DFT results

1. fully strained In0.5Ga0.5P epilayer on GaAs(001), model's 40 Ga atoms bonded to four As in the GaAs in a stack: PBEsol on HSE06 geometries (remark: atoms' shifts narrowly missed their lab check; one small model of the interface; the alloy is an ordered stand-in) mean initial-state Ga 2p BE shift vs. the mean line inside the GaAs 0.00 eV, initial-state Ga 2p XPS shift (minimum, referenced to the average peak position inside the GaAs) -0.02 eV, maximum gallium 2p binding-energy shift neglecting final-state relaxation, relative to the GaAs-interior mean 0.02 eV
2. HfO2 on Ga-terminated GaAs(001), model's 14 Ga atoms bonded to two As and two O in the GaAs in a stack: PBEsol on HSE06 geometries (remark: atoms' shifts narrowly missed their lab check; one small model of the interface) mean initial-state Ga 2p BE shift vs. the mean line inside the GaAs -0.50 eV, initial-state Ga 2p XPS shift (minimum, referenced to the average peak position inside the GaAs) -0.68 eV, maximum gallium 2p binding-energy shift neglecting final-state relaxation, relative to the GaAs-interior mean -0.27 eV
3. fully strained Al0.25Ga0.75As epilayer on GaAs(001), model's 48 Ga atoms bonded to four As in the GaAs in a stack: PBEsol on HSE06 geometries (remark: atoms' shifts narrowly missed their lab check; one small model of the interface; the alloy is an ordered stand-in) mean initial-state Ga 2p BE shift vs. the mean line inside the GaAs 0.00 eV, initial-state Ga 2p XPS shift (minimum, referenced to the average peak position inside the GaAs) 0.00 eV, maximum gallium 2p binding-energy shift neglecting final-state relaxation, relative to the GaAs-interior mean 0.01 eV